single adsorbed gold atom on the uncovered (100) facet of c-TaN in its distorted geometry, adsorption only, no surface reaction by PBEsol (remark: the same calculation in r2SCAN+rVV10 missed its lab check; a soft, vacancy-free slab, unlike the real crystal) → −E_ads, relative to the free atom (positive for stable adsorption) 3.07 eV
a single W adatom on bare RuO2(110), including any reaction with the surface by r²SCAN+rVV10 (remark: this method missed its lab check; it reacts with the surface, and a lower structure may well be missing; the slab's magnetism may be an artefact) → −E_ads, relative to the free atom (positive for stable adsorption) 9.85 eV
single Rh adatom on α-cristobalite SiO2(101) with 4.9 single silanols per nm², adsorption only, no surface reaction by rev-vdW-DF2 (remark: the same calculation in r2SCAN+rVV10 missed its lab check; may include a change of the surface itself) → −E_ads, relative to the free atom (positive for stable adsorption) 1.43 eV
adsorbed Ag monomer on clean NiSi(010) (Miller indices referred to the Pnma cell with shortest edge b), incl. any reaction with the surface by r²SCAN+rVV10 (remark: this method missed its lab check; it reacts with the surface, and a lower structure may well be missing; the thin slab distorts; the surface is metastable, as it has a lower form) → −E_ads, relative to the free atom (positive for stable adsorption) 3.11 eV
single platinum adatom on the clean (100) surface of silicon with a p(2×2) buckled-dimer reconstruction, incl. any reaction with the surface by rev-vdW-DF2 (remark: the same calculation in r2SCAN+rVV10 missed its lab check; an atom lies within the surface; it reacts with the surface, and a lower structure may well be missing; the program warned about an electronic state) → −E_ads, relative to the free atom (positive for stable adsorption) 5.51 eV
isolated Ir adatom on Ag(111), adsorption only, no surface reaction by PBEsol (remark: the same calculation in r2SCAN+rVV10 missed its lab check) → −E_ads, relative to the free atom (positive for stable adsorption) 3.86 eV
a single Cu adatom on bare wurtzite ZnO(10-10), unreacted with the surface by r²SCAN+rVV10 (remark: this method missed its lab check) → −E_ads, relative to the free atom (positive for stable adsorption) 2.10 eV
lone Au ad-atom directly on AlN(10-10), with no layer in between, adsorption only, no surface reaction by HSE06+D3(BJ)//r²SCAN+rVV10 (remark: the same calculation in r2SCAN+rVV10 missed its lab check) → −E_ads, relative to the free atom (positive for stable adsorption) 2.19 eV
Sb monomer on monolayer WS2, adsorption only, no surface reaction by r²SCAN+rVV10 (remark: this method missed its lab check) → −E_ads, relative to the free atom (positive for stable adsorption) 0.23 eV
lone In ad-atom directly on MgO(100), with no layer in between, adsorption only, no surface reaction by rev-vdW-DF2 (remark: the same calculation in r2SCAN+rVV10 missed its lab check) → −E_ads, relative to the free atom (positive for stable adsorption) 0.71 eV
isolated Ir adatom on Cu(100), adsorption only, no surface reaction by PBEsol (remark: the same calculation in r2SCAN+rVV10 missed its lab check) → −E_ads, relative to the free atom (positive for stable adsorption) 5.74 eV
isolated In adatom on Mo(110), adsorption only, no surface reaction by r²SCAN+rVV10 (remark: this method missed its lab check) → −E_ads, relative to the free atom (positive for stable adsorption) 3.34 eV
a single Ag adatom on Ti(0001), unreacted with the surface by r²SCAN+rVV10 (remark: this method missed its lab check; the slab's magnetism may be an artefact) → −E_ads, relative to the free atom (positive for stable adsorption) 3.02 eV
single Au adatom on monolayer h-BN, adsorption only, no surface reaction by PBEsol (remark: the same calculation in r2SCAN+rVV10 missed its lab check) → −E_ads, relative to the free atom (positive for stable adsorption) 0.41 eV
a single Sn adatom on TiN(111), with a full layer of NH in the places of the next N, unreacted with the surface by RPBE (remark: the same calculation in r2SCAN+rVV10 missed its lab check; an idealized termination) → −E_ads, relative to the free atom (positive for stable adsorption) 1.71 eV
single Rh adatom on β-Si3N4(10-10) with 4.5 NH2 and 4.5 NH per nm², adsorption only, no surface reaction by r²SCAN+rVV10 (remark: this method missed its lab check; an atom lies within the surface) → −E_ads, relative to the free atom (positive for stable adsorption) 2.02 eV